Calculated properties

crystal & system & functional & remark & +1/0 trap level above the valence band edge of amorphous InGaZnO4 [eV] \\
\hline
near-interface N_O in an a-Al2O3/a-InGaZnO4 stack & within non-crystalline InGaZnO4, 6.6 Å from interface no. 2 & HISS & one site in one model; a metastable level in HSE06; includes a wider rearrangement of the stack; its depth differs with its charge; the same calculation in HSE06 missed its lab check & 2.46 \\
N-decorated O vacancy near the interface of amorphous SiO2 on amorphous InGaZnO4 & within non-crystalline InGaZnO4, 2.2 Å from interface no. 2 & hybrid DFT (HSE06) & one site in one model; a metastable level; includes a wider rearrangement of the stack; an unsure charge correction; this method missed its lab check & 1.43 \\
near-interface In_Hf in an a-HfO2/a-InGaZnO4 stack & interface 1, depth 2.1 Å into a-HfO2, 7 oxygen neighbors & HISS & one site in one model; a metastable level in HSE06; involves a charge at which the stack's own anions bond to each other; the same calculation in HSE06 missed its lab check & 2.55 \\